According to DFT (r2SCAN), IrThSi3 [I4mm] has a computed band gap of 0.00 eV. When it is measured, the band gap is 0 eV (tI10, a metal, no gap).

According to optB88-vdW, HfTe2 [P63mc] has a computed band gap of 0.00 eV.